Relaxed structures from a DFT study of these cases:
- a Si vacancy with added 2 H near the interface of nitrided SiO2 on 4H-SiC(11-20)
- a Si vacancy near the interface of nitrided SiO2 on 4H-SiC(11-20)

They can include metastable forms and reference structures, such as a clean host or a free molecule. Learned potentials proposed many of the starting structures, and made any amorphous part.

A periodic cell (C68H6N12O60Si106, charge +4), relaxed in r2SCAN:
252
Lattice="10.6618 0 0 0 10.0772 0 0.2082 1.0451 27.3764" pbc="T T T"
Si 2.633 0.172 0.58
C 2.727 2.129 0.556
Si 0.953 2.879 0.615
Si 8.019 0.395 0.708
Si 9.954 5.385 0.658
Si 6.195 7.815 0.691
C 6.304 9.686 0.696
Si 6.273 2.851 0.762
N 0.876 4.64 0.849
Si 4.59 5.284 0.759
Si 0.933 7.843 0.755
N 7.855 2.145 0.907
N 6.213 4.602 0.893
N 4.626 7.034 0.911
N 10.011 7.133 0.899
N 1.006 9.604 0.853
C 0.045 2.125 2.129
C 8.938 4.664 2.116
C 7.205 7.169 2.149
C 3.619 9.656 2.127
Si 0.074 0.238 2.154
Si 5.375 0.262 2.181
C 5.351 2.143 2.24
Si 3.586 2.741 2.181
Si 8.917 2.775 2.154
C 3.585 4.638 2.216
Si 1.823 5.271 2.182
Si 7.169 5.282 2.175
C 1.874 7.151 2.217
Si 3.644 7.751 2.191
Si 8.979 7.797 2.161
C 8.963 9.696 2.155
Si 2.72 0.215 3.69
Si 8.071 0.244 3.712
C 2.698 2.113 3.727
C 8.067 2.144 3.747
Si 0.923 2.748 3.7
Si 6.276 2.762 3.74
C 0.938 4.639 3.745
Si 4.498 5.269 3.74
Si 9.826 5.277 3.699
C 9.833 7.177 3.745
Si 0.959 7.79 3.733
Si 6.298 7.794 3.708
C 0.941 9.681 3.742
C 6.289 9.684 3.729
C 6.287 4.654 3.754
C 4.52 7.17 3.768
Si 5.393 0.234 5.248
Si 0.063 0.235 5.261
C 0.055 2.127 5.277
C 5.384 2.125 5.289
Si 3.604 2.745 5.253
Si 8.945 2.754 5.263
C 3.608 4.634 5.293
C 8.943 4.643 5.269
Si 1.832 5.266 5.261
Si 7.17 5.272 5.261
C 1.847 7.163 5.289
C 7.181 7.168 5.277
Si 3.62 7.792 5.268
Si 8.956 7.795 5.258
C 3.616 9.679 5.271
C 8.948 9.681 5.279
C 2.721 2.126 6.829
C 8.051 2.125 6.828
Si 6.276 2.747 6.796
Si 0.946 2.75 6.794
C 0.949 4.638 6.828
C 6.276 4.635 6.821
Si 4.501 5.266 6.804
Si 9.84 5.268 6.783
C 4.511 7.164 6.841
C 9.849 7.163 6.816
Si 0.96 7.791 6.796
Si 6.277 7.796 6.773
C 0.95 9.677 6.835
C 6.279 9.677 6.824
Si 2.722 10.313 6.792
Si 8.057 10.313 6.792
Si 8.943 2.742 8.335
Si 3.604 2.751 8.349
Si 1.838 5.266 8.338
Si 7.176 5.252 8.315
C 7.196 7.147 8.347
Si 3.617 7.799 8.338
Si 8.97 7.79 8.312
Si 5.378 10.308 8.324
Si 10.721 10.313 8.348
C 5.384 2.122 8.366
C 10.718 2.125 8.365
C 3.614 4.64 8.378
C 8.946 4.63 8.354
C 1.854 7.163 8.367
C 3.608 9.682 8.38
C 8.945 9.672 8.366
Si 6.269 7.8 9.771
C 2.712 2.14 9.934
C 8.042 2.114 9.909
Si 0.93 2.746 9.886
Si 6.269 2.728 9.877
C 0.952 4.635 9.908
C 6.276 4.643 9.887
Si 9.845 5.249 9.857
Si 4.499 5.268 9.886
C 9.857 7.145 9.87
Si 0.981 7.797 9.875
C 0.937 9.68 9.939
C 6.286 9.651 9.922
Si 2.712 10.323 9.897
Si 8.055 10.304 9.871
C 4.54 7.165 9.95
C 5.379 2.1 11.438
Si 8.908 2.719 11.436
C 8.942 4.63 11.437
Si 1.829 5.276 11.419
Si 7.19 5.251 11.364
C 1.873 7.184 11.438
Si 8.981 7.75 11.352
Si 5.362 10.258 11.428
C 10.69 2.12 11.454
Si 3.592 2.758 11.46
C 3.623 4.681 11.483
Si 3.664 7.837 11.461
C 8.901 9.636 11.46
C 3.581 9.704 11.482
Si 10.708 10.301 11.467
C 9.84 7.171 12.943
Si 7.987 10.267 12.948
C 7.978 2.084 13.031
Si 0.867 2.73 13.009
Si 6.233 2.749 12.95
C 0.924 4.636 12.988
C 6.267 4.671 12.959
Si 9.821 5.266 12.953
Si 4.546 5.363 12.956
Si 0.996 7.813 12.957
C 6.243 9.47 13.023
Si 2.692 10.348 13.025
C 2.648 2.163 13.061
C 4.741 7.291 13.09
C 0.919 9.689 13.104
C 6.103 7.958 13.349
N 7.113 7.291 14.018
N 2.049 7.126 14.207
N 10.548 2.038 14.34
N 5.231 2.123 14.258
Si 8.84 7.802 14.345
N 3.519 4.672 14.391
Si 1.772 5.43 14.42
Si 7.152 5.393 14.397
N 8.948 9.612 14.421
Si 5.334 10.441 14.436
Si 3.631 2.789 14.497
Si 8.939 2.764 14.535
C 8.914 4.694 14.522
Si 3.592 7.867 14.54
C 3.625 9.718 14.535
Si 10.679 10.39 14.612
H 3.941 4.971 15.293
H 8.4 9.876 15.257
H 3.115 10.063 15.446
O 6.408 10.108 15.586
O 6.349 5.109 15.748
O 0.798 5.287 15.715
O 9.353 7.109 15.711
H 8.369 2.258 15.803
O 4.178 7.276 15.915
O 3.153 2.537 16.023
Si 9.838 5.522 15.951
O 0.42 9.899 16.099
O 4.15 4.688 17.055
Si 6.368 10.03 17.21
Si 5.733 5.093 17.257
O 9.426 5.083 17.418
Si 3.315 3.339 17.476
Si 4.588 7.605 17.476
O 5.08 9.137 17.552
O 7.765 9.369 17.587
O 6.327 1.446 17.73
O 5.805 6.592 17.813
Si 0.529 10.001 17.78
O 0.375 1.487 18.082
O 1.862 3.61 18.058
O 6.435 3.998 18.168
O 1.961 9.474 18.28
O 3.339 7.335 18.429
O 4.222 2.589 18.567
O 10.057 9.153 18.555
Si 5.84 2.595 18.743
Si 0.901 2.693 19.026
Si 9.8 5.049 19.025
Si 8.512 9.289 19.047
O 0.364 6.072 19.294
O 10.256 3.551 19.401
Si 2.716 8.512 19.376
O 7.843 8.023 19.771
O 8.538 5.505 19.915
O 8.259 10.614 19.93
O 3.98 9.242 20.042
O 6.358 2.368 20.215
O 1.776 2.182 20.257
O 1.728 7.925 20.492
Si 0.604 6.798 20.748
Si 8.372 6.881 20.797
Si 7.217 1.218 20.995
O 9.847 7.43 21.212
O 6.14 10.158 21.418
Si 4.559 9.771 21.471
O 3.733 1.045 21.728
Si 2.336 1.837 21.739
O 0.99 5.702 21.864
O 7.407 6.646 22.042
O 8.059 1.961 22.142
O 1.179 0.956 22.449
O 4.293 8.601 22.541
O 2.652 3.163 22.605
O 9.68 4.102 22.637
O 6.998 4.223 22.933
Si 8.321 3.287 23.063
Si 10.832 5.147 23.162
Si 6.808 5.793 23.312
O 5.275 6.306 23.566
Si 4.931 7.886 23.847
O 10.16 6.363 23.953
O 6.388 8.536 24.044
Si 1.012 10.841 24.053
Si 2.319 3.393 24.177
O 1.22 4.559 24.224
O 10.122 10.725 24.409
O 1.901 9.588 24.515
O 8.577 2.798 24.589
O 7.675 5.985 24.674
O 1.638 2.063 24.794
O 8.885 8.262 25.041
O 7.553 10.529 25.024
O 3.607 3.733 25.074
Si 9.088 6.662 25.104
O 4.006 8.227 25.14
Si 8.893 1.332 25.188
Si 7.429 8.937 25.185
Si 2.843 9.174 25.756
Si 4.05 3.988 26.597
O 9.536 6.12 26.568
O 6.905 8.389 26.614
O 3.39 10.49 26.611
O 9.185 1.305 26.778
O 5.599 3.466 26.823
H 0.405 3.608 26.769
O 4.112 5.615 26.839
O 1.89 8.366 26.792
H 5.974 11.079 27.18

A periodic cell (C68H6N12O60Si106, charge +4), relaxed in r2SCAN:
252
Lattice="10.6618 0 0 0 10.0772 0 0.2082 1.0451 27.3764" pbc="T T T"
Si 2.628 0.171 0.573
C 2.721 2.129 0.552
Si 0.947 2.879 0.611
Si 8.012 0.397 0.703
Si 9.946 5.385 0.655
Si 0.928 7.842 0.75
Si 6.188 7.817 0.687
C 6.297 9.689 0.693
Si 6.267 2.853 0.76
N 0.869 4.64 0.846
Si 4.583 5.285 0.755
N 1.001 9.603 0.849
N 7.849 2.147 0.907
N 6.206 4.604 0.892
N 4.619 7.035 0.909
N 10.005 7.133 0.897
Si 0.067 0.24 2.149
C 0.039 2.127 2.127
C 8.931 4.666 2.117
C 7.198 7.171 2.146
C 3.612 9.658 2.124
Si 5.368 0.264 2.178
C 5.344 2.145 2.239
Si 3.579 2.743 2.177
Si 8.911 2.776 2.153
C 3.578 4.639 2.211
Si 1.816 5.272 2.178
Si 7.163 5.285 2.173
C 1.867 7.153 2.215
Si 3.636 7.754 2.187
Si 8.972 7.799 2.158
C 8.956 9.698 2.152
Si 2.712 0.218 3.685
Si 8.063 0.247 3.71
C 2.691 2.116 3.723
C 8.06 2.147 3.747
Si 0.916 2.75 3.696
Si 6.269 2.765 3.738
C 0.931 4.642 3.743
Si 4.491 5.272 3.735
Si 9.819 5.28 3.698
C 9.826 7.18 3.745
Si 0.951 7.792 3.729
Si 6.292 7.796 3.705
C 0.933 9.684 3.739
C 6.282 9.687 3.727
C 6.28 4.657 3.753
C 4.513 7.172 3.764
Si 5.385 0.238 5.245
Si 3.597 2.749 5.248
Si 0.053 0.238 5.257
C 0.048 2.13 5.276
C 5.377 2.13 5.289
Si 8.938 2.758 5.263
C 3.602 4.638 5.288
C 8.937 4.646 5.27
Si 1.825 5.269 5.257
Si 7.164 5.278 5.26
C 1.838 7.167 5.287
C 7.173 7.172 5.274
Si 3.612 7.796 5.261
Si 8.946 7.797 5.257
C 3.608 9.683 5.266
C 8.939 9.684 5.28
C 2.714 2.132 6.826
C 8.044 2.129 6.831
Si 0.938 2.754 6.791
Si 6.27 2.754 6.796
C 0.943 4.641 6.825
C 6.273 4.642 6.824
Si 4.497 5.271 6.796
Si 9.834 5.272 6.785
C 4.505 7.169 6.832
C 9.836 7.166 6.819
Si 0.948 7.795 6.791
Si 6.276 7.796 6.776
C 0.939 9.681 6.833
C 6.27 9.68 6.821
Si 2.711 10.319 6.784
Si 8.047 10.316 6.793
Si 8.937 2.745 8.34
Si 3.6 2.761 8.341
Si 1.835 5.269 8.333
Si 7.174 5.263 8.32
C 7.176 7.162 8.349
Si 3.607 7.804 8.322
Si 8.953 7.791 8.318
Si 5.371 10.318 8.318
Si 10.704 10.316 8.343
C 5.377 2.128 8.367
C 10.711 2.127 8.365
C 3.614 4.649 8.368
C 8.943 4.634 8.358
C 1.845 7.167 8.359
C 3.595 9.69 8.374
C 8.931 9.674 8.372
Si 6.28 7.797 9.808
C 8.037 2.112 9.919
C 2.708 2.156 9.929
Si 0.922 2.748 9.887
Si 6.269 2.75 9.867
C 0.954 4.635 9.905
C 6.282 4.645 9.894
Si 9.843 5.242 9.867
Si 4.505 5.273 9.873
C 9.849 7.145 9.879
C 4.532 7.175 9.931
Si 0.954 7.794 9.853
C 0.914 9.68 9.935
C 6.269 9.665 9.924
Si 2.679 10.345 9.873
Si 8.043 10.307 9.88
N 7.3 7.072 11.268
Si 3.557 7.871 11.33
Si 5.298 10.363 11.34
C 5.377 2.16 11.449
C 8.944 4.601 11.45
Si 7.197 5.2 11.384
Si 1.842 5.26 11.418
C 1.843 7.173 11.428
Si 9.032 7.757 11.384
C 10.694 2.109 11.457
Si 8.913 2.7 11.45
Si 3.579 2.788 11.465
C 3.655 4.71 11.46
C 8.887 9.625 11.481
C 3.554 9.724 11.463
Si 10.696 10.298 11.477
H 6.846 7.372 12.132
C 9.865 7.118 12.941
Si 0.885 2.712 13.013
Si 6.254 2.782 12.996
C 0.964 4.62 12.983
C 6.335 4.744 13.016
Si 9.873 5.213 12.957
Si 4.541 5.303 13.008
Si 0.986 7.781 12.973
C 6.11 9.573 13.014
Si 8.002 10.225 12.999
Si 2.662 10.372 13.023
C 7.98 2.049 13.066
C 2.665 2.171 13.061
C 4.656 7.365 13.092
C 5.552 8.336 13.115
C 0.912 9.655 13.094
N 2.036 7.116 14.235
N 10.57 1.957 14.328
N 5.222 2.186 14.289
N 3.547 4.687 14.302
Si 1.915 5.363 14.418
N 8.908 9.467 14.44
Si 3.628 2.926 14.504
Si 7.368 5.403 14.503
Si 8.884 7.524 14.461
Si 5.242 10.544 14.524
Si 8.992 2.701 14.569
C 9.066 4.59 14.569
C 3.552 9.777 14.577
Si 10.666 10.313 14.61
Si 3.47 7.936 14.695
H 8.408 9.733 15.301
H 3.004 10.183 15.44
O 6.355 10.086 15.58
O 1.001 5.113 15.742
H 8.414 2.182 15.828
O 6.463 5.104 15.785
O 9.745 7.019 15.757
O 3.136 2.586 16.008
Si 10.061 5.399 15.991
O 4.162 7.362 15.997
O 0.416 9.857 16.1
O 4.181 4.721 17.102
Si 6.409 10.036 17.217
Si 5.759 5.095 17.252
O 9.585 4.951 17.439
Si 3.348 3.375 17.463
O 7.813 9.358 17.543
Si 4.646 7.62 17.557
O 5.141 9.155 17.645
O 6.419 1.465 17.696
O 5.87 6.604 17.799
Si 0.554 9.97 17.777
O 0.443 1.458 18.088
O 1.909 3.604 18.107
O 6.463 4.008 18.184
O 1.982 9.398 18.236
O 4.264 2.544 18.498
O 3.438 7.333 18.553
O 10.084 9.138 18.567
Si 5.872 2.593 18.714
Si 8.531 9.258 19.027
Si 0.979 2.648 19.054
Si 9.888 4.983 19.059
O 0.425 6.037 19.328
Si 2.73 8.527 19.412
O 10.345 3.498 19.493
O 7.865 7.977 19.726
O 8.593 5.462 19.895
O 8.252 10.573 19.915
O 3.925 9.361 20.079
O 6.358 2.334 20.195
O 1.875 2.093 20.255
O 1.728 7.946 20.519
Si 0.628 6.793 20.769
Si 8.392 6.841 20.765
Si 7.226 1.2 20.983
O 9.853 7.406 21.204
O 6.154 10.147 21.435
Si 4.567 9.789 21.514
Si 2.365 1.821 21.773
O 3.777 1.058 21.889
O 1.02 5.717 21.902
O 7.41 6.614 22.002
O 8.084 1.956 22.113
O 1.182 0.949 22.455
O 4.304 8.566 22.524
O 2.614 3.183 22.606
O 9.686 4.115 22.638
O 7.003 4.204 22.92
Si 8.334 3.278 23.044
Si 0.178 5.152 23.179
Si 6.818 5.776 23.287
O 5.286 6.287 23.557
Si 4.936 7.864 23.841
O 10.173 6.375 23.963
O 6.39 8.522 24.038
Si 1.014 10.829 24.058
Si 2.305 3.39 24.186
O 1.202 4.55 24.261
O 10.125 10.707 24.417
O 1.903 9.575 24.515
O 8.587 2.785 24.57
O 7.684 5.977 24.649
O 1.641 2.05 24.801
O 7.548 10.524 25.017
O 3.603 3.73 25.071
Si 9.086 6.661 25.101
O 4.01 8.214 25.134
O 8.879 8.26 25.051
Si 8.892 1.323 25.181
Si 7.423 8.932 25.182
Si 2.848 9.163 25.753
Si 4.045 3.989 26.593
O 9.521 6.116 26.571
O 6.891 8.39 26.61
O 3.39 10.481 26.61
O 9.176 1.307 26.774
O 5.594 3.467 26.823
H 0.396 3.606 26.767
O 4.106 5.615 26.835
O 1.891 8.36 26.792
H 5.967 11.081 27.177

A periodic cell (C68H6N12O60Si106, charge +3, net moment 1 μB), relaxed in r2SCAN:
252
Lattice="10.6618 0 0 0 10.0772 0 0.2082 1.0451 27.3764" pbc="T T T"
Si 2.642 0.171 0.569
C 2.728 2.13 0.55
Si 0.948 2.875 0.614
Si 8.023 0.403 0.706
Si 9.948 5.388 0.654
Si 0.941 7.838 0.748
Si 6.203 7.819 0.689
C 6.306 9.693 0.695
Si 6.269 2.857 0.761
Si 4.588 5.291 0.755
N 7.851 2.152 0.909
N 0.872 4.638 0.852
N 6.21 4.608 0.896
N 4.631 7.04 0.907
N 10.017 7.135 0.897
N 1.016 9.601 0.857
C 0.044 2.126 2.13
C 8.941 4.668 2.119
C 7.207 7.173 2.148
C 3.619 9.66 2.126
Si 0.079 0.24 2.161
Si 5.38 0.267 2.187
C 5.352 2.148 2.241
Si 3.578 2.744 2.181
Si 8.909 2.779 2.163
C 3.589 4.642 2.213
Si 1.817 5.274 2.188
Si 7.165 5.29 2.182
C 1.877 7.152 2.218
Si 3.649 7.756 2.191
Si 8.985 7.802 2.166
C 8.964 9.701 2.155
Si 2.725 0.219 3.701
Si 8.074 0.249 3.725
C 2.701 2.118 3.723
Si 0.915 2.751 3.711
C 0.942 4.641 3.747
Si 4.493 5.276 3.749
Si 9.821 5.285 3.712
C 9.834 7.181 3.747
Si 0.963 7.793 3.745
Si 6.305 7.8 3.72
C 0.942 9.683 3.744
C 6.287 9.691 3.728
C 8.068 2.151 3.75
Si 6.268 2.769 3.754
C 6.293 4.661 3.757
C 4.521 7.174 3.766
Si 0.064 0.238 5.28
Si 5.397 0.24 5.269
C 0.057 2.131 5.277
C 5.386 2.134 5.292
Si 3.599 2.752 5.268
Si 8.939 2.762 5.283
C 3.614 4.641 5.291
C 8.949 4.649 5.274
Si 1.829 5.272 5.279
Si 7.167 5.285 5.283
C 1.846 7.168 5.29
C 7.178 7.177 5.276
Si 3.625 7.798 5.284
Si 8.956 7.8 5.278
C 3.615 9.686 5.267
C 8.945 9.687 5.282
C 2.723 2.135 6.825
C 8.054 2.133 6.832
Si 0.943 2.757 6.814
Si 6.274 2.759 6.822
C 0.953 4.644 6.827
C 6.285 4.648 6.83
Si 4.504 5.279 6.822
Si 9.838 5.278 6.812
C 4.51 7.175 6.834
C 9.843 7.171 6.824
Si 0.959 7.796 6.818
Si 6.286 7.801 6.808
C 0.947 9.684 6.834
C 6.276 9.687 6.821
Si 2.724 10.319 6.811
Si 8.055 10.318 6.818
C 7.174 7.175 8.35
Si 8.953 7.79 8.348
C 5.389 2.134 8.37
C 10.719 2.13 8.363
Si 3.611 2.766 8.363
Si 8.942 2.752 8.364
C 8.951 4.64 8.362
C 3.624 4.654 8.37
Si 1.844 5.276 8.356
Si 7.177 5.281 8.354
C 1.854 7.172 8.361
Si 3.628 7.805 8.364
C 3.605 9.694 8.37
C 8.938 9.679 8.372
Si 5.387 10.314 8.354
Si 10.712 10.316 8.367
C 8.045 2.119 9.916
C 2.717 2.159 9.923
Si 0.934 2.752 9.902
Si 6.276 2.77 9.893
C 0.96 4.639 9.905
C 6.293 4.662 9.909
Si 4.517 5.291 9.897
Si 9.846 5.258 9.892
C 4.536 7.188 9.931
C 9.852 7.155 9.886
Si 0.957 7.792 9.879
Si 6.318 7.776 9.898
C 0.925 9.683 9.929
C 6.274 9.667 9.918
Si 2.693 10.343 9.894
Si 8.043 10.306 9.902
N 7.289 7.092 11.263
C 5.39 2.166 11.441
Si 1.864 5.268 11.425
Si 7.197 5.307 11.416
C 1.848 7.175 11.413
Si 8.948 7.738 11.399
Si 3.597 7.858 11.412
C 3.557 9.733 11.445
Si 5.326 10.345 11.389
C 10.7 2.108 11.45
Si 8.916 2.713 11.461
Si 3.602 2.797 11.466
C 8.943 4.614 11.451
C 3.668 4.706 11.463
C 8.901 9.626 11.473
Si 10.693 10.288 11.479
C 9.867 7.108 12.936
C 6.132 9.572 12.941
C 2.677 2.163 13.047
Si 0.902 2.705 13.007
Si 6.27 2.797 12.991
C 0.978 4.611 12.976
C 6.356 4.746 13.034
Si 9.89 5.209 12.951
Si 4.57 5.369 13.017
C 4.606 7.365 12.98
Si 0.99 7.761 12.962
Si 7.971 10.204 12.982
Si 2.677 10.362 13.005
C 7.995 2.049 13.054
C 5.832 8.134 13.141
C 0.921 9.642 13.082
H 6.601 7.615 13.709
N 2.045 7.095 14.218
N 10.588 1.939 14.318
N 5.24 2.164 14.266
N 3.567 4.669 14.296
Si 1.945 5.351 14.406
N 8.927 9.448 14.433
Si 5.281 10.496 14.421
Si 9.01 2.682 14.549
Si 3.656 2.913 14.479
Si 7.409 5.377 14.516
Si 8.927 7.491 14.478
Si 3.547 7.892 14.54
C 3.588 9.744 14.524
C 9.101 4.563 14.569
Si 10.666 10.293 14.585
H 8.417 9.721 15.284
H 3.06 10.12 15.41
O 6.366 10.081 15.545
O 1.041 5.071 15.741
H 8.436 2.159 15.81
O 6.518 5.066 15.814
O 9.817 6.994 15.764
O 4.235 7.347 15.887
O 3.151 2.569 15.991
Si 10.105 5.369 15.971
O 0.421 9.856 16.092
O 4.19 4.707 17.099
Si 5.767 5.088 17.247
Si 6.391 10.035 17.167
Si 3.353 3.357 17.43
O 9.614 4.925 17.427
Si 4.637 7.616 17.451
O 7.789 9.35 17.537
O 5.123 9.152 17.597
O 6.418 1.453 17.693
Si 0.545 9.977 17.749
O 5.85 6.604 17.784
O 0.406 1.461 18.084
O 1.918 3.587 18.096
O 6.45 4.012 18.218
O 1.974 9.45 18.263
O 3.402 7.346 18.434
O 4.254 2.529 18.491
O 10.079 9.135 18.548
Si 5.861 2.582 18.699
Si 0.978 2.642 19.031
Si 9.904 4.974 19.033
Si 8.526 9.259 18.997
O 0.442 6.03 19.311
Si 2.746 8.513 19.356
O 10.363 3.503 19.51
O 7.88 7.982 19.731
O 8.616 5.462 19.885
O 8.259 10.569 19.907
O 3.968 9.292 20.054
O 1.865 2.081 20.245
O 6.339 2.312 20.19
O 1.77 7.919 20.491
Si 0.655 6.786 20.741
Si 8.42 6.842 20.746
Si 7.224 1.188 20.959
O 9.883 7.397 21.2
O 6.165 10.129 21.441
Si 4.581 9.757 21.48
Si 2.372 1.8 21.745
O 3.77 1.017 21.847
O 1.04 5.712 21.889
O 7.447 6.612 22.001
O 8.081 1.946 22.101
O 1.188 0.946 22.457
O 4.315 8.558 22.526
O 2.648 3.151 22.599
O 9.694 4.111 22.628
O 7.014 4.2 22.916
Si 8.342 3.267 23.022
Si 0.193 5.145 23.155
Si 6.842 5.775 23.271
O 5.31 6.284 23.553
Si 4.953 7.86 23.832
O 10.198 6.361 23.965
O 6.404 8.52 24.045
Si 1.032 10.825 24.054
Si 2.323 3.376 24.168
O 1.215 4.53 24.236
O 10.146 10.701 24.434
O 1.917 9.568 24.516
O 8.599 2.779 24.554
O 7.701 5.971 24.643
O 1.665 2.041 24.805
O 8.898 8.251 25.049
O 7.568 10.518 25.026
O 3.611 3.734 25.068
Si 9.103 6.651 25.09
O 4.028 8.207 25.134
Si 8.908 1.325 25.177
Si 7.442 8.926 25.181
Si 2.866 9.156 25.748
Si 4.049 3.994 26.587
O 9.531 6.115 26.57
O 6.914 8.391 26.615
O 3.403 10.477 26.61
O 9.186 1.323 26.774
O 5.598 3.473 26.823
H 0.402 3.607 26.766
O 4.11 5.62 26.836
O 1.908 8.357 26.793
H 5.984 11.08 27.172
